Simulation summary

| crystal | symmetry | case | method | mean outward relaxation of the nearest neighbours around the defect [Å] | greatest distance moved by any host atom [Å] |
|---|---|---|---|---|---|
| MgCdGa₄O₈ | F4̄3m | neutral cadmium-on-gallium antisite defect (Cd_Ga), 28 atoms/cell | GGA-PBEsol | 0.185 | 0.236 |
| MgHfOs₂C₄ | P4mm | neutral carbon vacancy defect (Vac_C) (site 2 of 4), 32 atoms/cell | GGA-PBE | -0.162 | 0.171 |
| Al₂SbAs | P4̄m2 | neutral aluminum vacancy defect (Vac_Al), 32 atoms/cell | GGA-PBE | -0.259 | 0.478 |
| SnSi₅C₆ | P3m1 | neutral silicon vacancy defect (Vac_Si) (site 5 of 5), 36 atoms/cell | GGA-PBE | 0.294 | 0.331 |
| Li₂AgAl₃O₆ | C2/m | neutral lithium-on-aluminum antisite defect (Li_Al) (site 1 of 2), 36 atoms/cell | GGA-PBE | 0.157 | 0.407 |
| InAl₄Sb₅ | Cm | neutral aluminum vacancy defect (Vac_Al) (site 2 of 4), 30 atoms/cell | GGA-PBE | -0.219 | 0.273 |
| Hf₂Ti₄C₃N₃ | Cm | neutral hafnium vacancy defect (Vac_Hf) (next to 2 C and 4 N), 36 atoms/cell | r²SCAN | 0.080 | 0.142 |
| PtCu₄ | Immm | neutral platinum vacancy defect (Vac_Pt), 35 atoms/cell | GGA-PBEsol | -0.054 | 0.068 |
| Hf₂Zr₃N₅ | C2/m | neutral zirconium vacancy defect (Vac_Zr) (site 1 of 2), 30 atoms/cell | r²SCAN | 0.085 | 0.118 |
| ScGa4Al3N8 | Pm | neutral Al vacancy (site 3 of 3), 32-atom cell | r²SCAN | 0.261 | 0.302 |
| GaAl₃N₄ | Pm | neutral aluminum-on-gallium antisite defect (Al_Ga), 32 atoms/cell | GGA-PBE | -0.055 | 0.061 |
| CsGaS2-mC16 | C2/c | neutral S vacancy, 32-atom cell | r²SCAN | -0.178 | 0.290 |
| PtCoO₂ delafossite | - | neutral platinum-on-cobalt antisite defect (Pt_Co), 28 atoms/cell | GGA-PBEsol | 0.102 | 0.104 |
| scandium orthotantalate | Cmmm | neutral oxygen vacancy defect (Vac_O) (next to 1 Sc and 2 Ta), -1.6% biaxial strain in the (001) plane ({001} in the parent tetragonal cell), 24-atom supercell | GGA-PBEsol | 0.018 | 0.219 |
| Si₃Ge₅ | Pmm2 | neutral germanium vacancy defect (Vac_Ge) (site 3 of 4), +0.75% equibiaxial strain in (100) ∥ cubic {110}, supercell size: 32 atoms | GGA-PBEsol | -0.353 | 0.468 |
| nickel monoaluminide | R3̄m | neutral aluminum vacancy defect (Vac_Al), 32 atoms/cell | GGA-PBE | -0.030 | 0.068 |